Mo3Al (space group Immm), (010) surface, 8.8 Å film / r2SCAN / vacuum work function 4.81 eV
BiSbSeTe2 (space group No. 160), As dopant on a Se site (As_{Se}), 25% As substitution / PBE+D3(BJ) / lattice parameter a 4.214 Å / c-axis length 29.42 Å / mean dopant-site bond length (CN = 6) 2.978 Å / relative variation of the volume per atom -1.791 %
InAl2AsSb2 (space group No. 119), neutral missing As atom (V_{As}), 30-atom cell, μ_i = μ_i(pure element) / LDA (remark: doubtful) / ΔE_f 3.54 eV
Si7C3 (space group Cm), neutral C vacancy (site 3 of 3), 30-atom cell / LAK / near-Fermi-level density of states (DOS, window half-width ≈ 0.4 eV) 0.168 states/eV per atom
TaNbAsP (space group No. 7), (010)-oriented surface, film 4.8 angstroms in thickness / r2SCAN / surface energy σ 1.76 J/m²
TiBi2AlO6 (space group R-3), (11-20) surface, 11.1 Å film / PBE (remark: doubtful: it includes the strain energy of another functional's geometry) / surface energy σ 0.37 J/m²
MgCuO2 (space group No. 141), (001)-oriented surface, film 6.8 angstroms in thickness / LDA / mean NN distance 2.001 Å / film thickness (nucleus to nucleus) 4.647 Å / shortest nearest-neighbor distance 2.000 Å
CoZnOS (space group No. 156), (11-20)-oriented surface, film 6.9 angstroms in thickness / SevenNet-0 (machine-learned potential) / surface energy σ 0.32 J/m²
GaAlNAs (space group No. 156) / PBE / volume 16.6 Å³/atom
NbMoAs2 (space group No. 187) / PBEsol / ΔH_f -0.13 eV/atom
AgBiSCl2 (space group Cmcm), (100) surface, 8.0 Å film / PBEsol / mean NN distance 2.572 Å / film thickness (nucleus to nucleus) 6.709 Å / shortest nearest-neighbor distance 2.405 Å
zinc blende Si0.5Ge0.5, (110)-oriented surface, 7.9 Å film with H-terminated surfaces / WC / IP 4.60 eV
NbN (space group No. 109), (110)-oriented surface, film 6.2 angstroms in thickness / PW91 (remark: doubtful: the gap is so narrow that the bands may be crossed or inverted) / calculated smallest direct gap 0.268 eV
TiSnS2Te2 (space group No. 156), As dopant on a S site (As_{S}) (next to 3 Sn), 1 out of 8 / r2SCAN+D3(BJ) / lattice parameter a 3.728 Å / c-axis length 12.86 Å / mean dopant-site bond length (CN = 3) 2.636 Å / relative variation of the volume per atom 0.435 %
γ-MoC (space group P-6m2), (11-20) surface, 5.8 Å film / MACE-MPA-0 (machine-learned potential) / surface energy σ 3.06 J/m²
Cu (space group No. 225) / r2SCAN / near-Fermi-level density of states (DOS, window half-width ≈ 0.4 eV) 0.274 states/eV per atom
ScInN2 (space group P3m1), (11-20) surface, 8.9 Å film / PBEsol / electron affinity χ 3.41 eV
CoP (space group Pnma), (100) surface, 10.0 Å film / PBEsol / near-Fermi-level density of states (DOS, window half-width ≈ 0.2 eV) 0.552 states/eV per atom
Li4V2MoWO8 (space group No. 2) / r2SCAN / calculated density 6.465 g cm⁻³ / mean NN distance 2.030 Å / lattice parameter a 5.432 Å / lattice parameter b 5.531 Å / c-axis length 5.534 Å / mean nearest-neighbour (NN) distance of molybdenum for a coordination number of 6 2.102 Å
Ni3Zn2Ga (space group No. 123), (110)-oriented surface, film 3.9 angstroms in thickness / PBE / near-Fermi-level density of states (DOS, window half-width ≈ 0.2 eV) 0.657 states/eV per atom
In2CS (space group No. 160) / MACE-MPA-0 (machine-learned potential) / compression modulus 26 GPa
ordered Ga0.75In0.25N (space group No. 8), (010)-oriented surface, film 5.0 angstroms in thickness / MACE-MPA-0 (machine-learned potential) / surface energy σ 1.44 J/m²
W4Mo3 (space group No. 139), (101)-oriented surface, film 9.3 angstroms in thickness / MACE-MPA-0 (machine-learned potential) / surface energy σ 3.72 J/m²
chalcopyrite CuInSe2, Ti dopant on an In site (Ti_{In}), 25% Ti substitution / PBEsol / cell spin magnetic moment 0.958 Bohr magnetons / max. atomic spin moment m_s 0.661 Bohr magnetons